Q: What does r²SCAN give for an O atom (bonded to 4 In; 3.37 Å from the defect) at an O vacancy holding two H (charge +2; as one H on metal and a hydroxyl; the missing O was bonded to 2 In and 1 Zn; nearest metals Zn at 1.9 Å, In at 2.3 Å, In at 2.5 Å, Zn at 2.7 Å and In at 3.4 Å) in amorphous InZnO_x (In/Zn = 5/1) (remark: such values missed their lab check; a learned potential made the glass)?
A: The nuclear quadrupole coupling constant C_Q of ¹⁷O is -3.72 MHz and the electric-field-gradient (EFG) asymmetry η is 0.39.